DFT results

DFT (PBEsol) predicts that YAl₂N₃ (#36) (-1% uniaxial strain along [010]) has a computed minimum direct band gap of 2.385 eV.
DFT (PBEsol) gives YScInN₃ (#12) (at 8 GPa) a computed minimum direct band gap of 1.494 eV.